DFT results

compound	space group	theory	remark	result
tetragonal LiGdHg2Cd12S16	No. 121	HSE06 hybrid DFT	-	calculated band-gap energy 2.2 eV
VO(AsO4)	P21/c	r2SCAN+rVV10	-	self-trapping energy EST for electrons 0.60 eV; electron polaron level below the CBM 1.33 eV; EST (electron localised on a metal or metalloid) 0.60 eV
Ba24AuZr5O34(O2)	P1	r2SCAN0	the magnetic order is undecided	net magnetization 0.0 μB/atom
cubic Co2Si3P	No. 224	r2SCAN meta-GGA	-	mean atomic volume 12 Å3/atom